Calculated properties

DFT-r2SCAN run on rhombohedral (R3m) InGaZnO₄ in which 4% of the In is replaced by Hf ([Hf] = 4.9×10²⁰ cm⁻³), crystal with Ga and Zn in separate layers, periodic array of neutral dopants, at the undoped r2SCAN lattice, a competing form, site symmetry 3m (remark: not checked against measurements) finished: energy relative to the preferred form with site symmetry 3m = 0.00 eV, mean nearest-neighbor distance of Hf = 2.103 Å, shortest nearest-neighbor distance of Hf = 2.099 Å, longest nearest-neighbor distance of Hf = 2.106 Å, displacement of Hf from the lattice site = 0.04 Å